First-principles data

CaPdGaSn in R3m was studied in r2SCAN, where its volume equals 22.8 Å³/atom.
Within r2SCAN, WFeRh2 in I4/mmm is found to have a volume of 13.8 Å³/atom.
YPdZn4 in Cmcm was studied in r2SCAN, where its volume equals 17.3 Å³/atom.
Within r2SCAN, Ba3Pd2Al9 in Immm is found to have a volume of 23.8 Å³/atom.